Compound & Symmetry & System & Functional & Remark & Result & observed \\
\hline
Al$_5$GaSb$_6$ & Cm & - & HSE06@PBE & - & computed band gap 1.4 eV & - \\
BaCl$_2$ & Pnma & - & DFT (PBEsol) & without LO-TO splitting & top optical phonon 205 cm-1 & - \\
HfTi$_2$CN$_2$ & P3m1 & - & PET-OMat-S (machine-learned potential) & - & elastic constant C44 171.8 GPa & - \\
ZnGd & Pm-3m & - & DFT-LDA & - & net moment 3.7 μB/atom & saturation moment per atom 3.35 μB (CsCl type) \\
TaNb7C8 & P2/m & - & DFT (PBEsol) & - & mean distance from the C site to its 6 nearest neighbours 2.224 Å & - \\
MoTaSe4 & P-6m2 & - & DFT-LDA & doubtful: it includes the strain energy of another functional's geometry & energy of formation -0.7 eV/atom & - \\
AlPbGeH & P3m1 & uniaxial strain ε = +1.5% along [0001] & LDA (VWN) & - & density of states within about 0.2 eV of the Fermi level 0.123 states/eV per atom & - \\
GaAs & P6$_3$/mmc & - & DFT-LDA & - & bulk modulus 84 GPa & GaAs (F-43m): bulk modulus 76 GPa (polycrystal, 298 K) \\